## L10 CoFe, P = 7.5 GPa
GGA-PBE results
remark: doubtful
mean Fermi velocity: 3.418 10⁵ m/s